Calculated properties

We ran r²SCAN on lead replacing silicon at the Frank partial dislocation bordering an inserted extra plane in Si [Fd-3m] (Burgers vector 1/3⟨111⟩, line along ⟨110⟩, fault plane (111), core structure: 5/7 ring, with every atom fourfold, one defect per 15.4 Å of line) and found that its nearest-neighbor distance of Pb at the dislocation core, charge state 0 is 2.62 Å, its Löwdin charge on Pb at the dislocation core in charge state 0 is 0.08 e, its distance r from the core center, most stable site, charge state 0 is 3.6 Å and its excess Voronoi volume of its most stable site in the clean dislocation core, for charge state 0 is 10.2 %.

We ran r²SCAN on Pb substituting for Si at the (110) antiphase boundary in SiC [F-43m] (after in-plane rigid-body translation from the ideal configuration, in the 0 charge state) and found that its d$_{NN}$(Pb), site closest to fault plane is 2.15 Å, its Pb nearest-neighbour distance far from the fault plane is 2.15 Å and its relaxation volume far from the fault is 12.3 Å3.

When Pb replacing Zr at the I$_2$ fault, (0001) plane, in Zr [P6$_3$/mmc] is calculated with r²SCAN, the d$_{NN}$(Pb), site closest to fault plane is 3.191 Å, the Pb nearest-neighbour distance far from the fault plane is 3.182 Å and the relaxation volume far from the fault is -1.2 Å3.

When Pb_i in amorphous InGaZnO$_4$ (net charge +3, mean of per-cell minimum-energy sites) is calculated with r²SCAN (remark: this method missed its lab check; a learned potential made the glass), the nearest-neighbor distance of Pb is 2.17 Å.